DFT results

compound & space group & system & method & volume [Å³/atom] \\
\hline
AgInHf2O6 & P4/mmm & - & SevenNet-l3i5 (machine-learned potential) & 14 \\
Ga6P2AsSb3 & Pmm2 & - & PBEsol & 25 \\
PbSnSSe & Amm2 & - & LDA & 25 \\
ZrSi4GeN8 & I-4 & -0.8% biaxial strain in the (001) plane & GFN1-xTB (tight binding) & 11 \\